Simulation summary

Task: estimate the B1WC result for trigonal Cd3HgS2Te2 [#156].
Answer: calculated smallest direct gap 0.545 eV

Q: What does RS-DDH give for trigonal InGa3P2As2 [#156] (under 2 GPa)?
A: The calculated smallest direct gap is 1.330 eV.

Task: estimate the LDA result for rhombohedral Cd2Hg2ZnTe5 [#160] (remark: doubtful: the gap is so narrow that the bands may be crossed or inverted).
Answer: calculated smallest direct gap 0.042 eV

Q: What does HSE12 give for 4H-ZnS [P63mc] (+1.6% uniaxial strain along [0001], other dimensions held)?
A: The calculated smallest direct gap is 3.695 eV.
Experiment gives unstrained ZnS (4H, P63mc) a band gap of 3.85 eV.

Task: estimate the WC result for tetragonal KCl2 [#139].
Answer: calculated smallest direct gap 2.688 eV

Q: What does evGW0@r²SCAN give for orthorhombic BaMgTe2 [#63]?
A: The calculated smallest direct gap is 2.886 eV.

Q: What does HSE06 give for Ba2AuP [Fm-3m] (-1.5% biaxial strain in the (111) plane)?
A: The calculated smallest direct gap is 1.306 eV.

Q: What does HSE06 give for YCuSe2 [C2/m]?
A: The calculated smallest direct gap is 2.078 eV.

Task: estimate the HSE06 result for GeSi2 [I41/amd] (+0.8% biaxial strain in the (001) plane).
Answer: calculated smallest direct gap 0.943 eV

Q: What does DD-PBE0 give for Zn2SiO4-III (-0.5% (010) biaxial strain)?
A: The calculated smallest direct gap is 6.304 eV.
When unstrained Zn2SiO4 (willemite, R-3) is measured, the band gap is 5.4 eV.

Task: estimate the HSE06+D3(BJ) result for Ge2S3Se [P-3m1].
Answer: calculated smallest direct gap 1.206 eV and hole mass (harmonic mean over directions) 0.483 m_e

Q: What does HSE12 give for Cd4SSeTe2 [P3m1]?
A: The calculated smallest direct gap is 1.260 eV and the hole mass (harmonic mean over directions) is 0.311 m_e.

Q: What does HSE06 give for orthorhombic CsCuSe [#63] (ε_[100] = +2.4%, uniaxial)?
A: The calculated smallest direct gap is 2.728 eV, the energy relative to the unstrained cell is 1.075 meV/atom and the uniaxial stress, positive in tension is 0.382 GPa.

Task: estimate the TASK result for Zn2PBr [I-42d].
Answer: calculated smallest direct gap 3.530 eV

Task: estimate the B3LYP result for trigonal CaOsRuO6 [#149] (remark: doubtful).
Answer: calculated smallest direct gap 1.845 eV and largest spin moment on one atom 1.471 μB

Q: What does HISS give for InGaB2Sb4 [Amm2]?
A: The calculated smallest direct gap is 0.396 eV.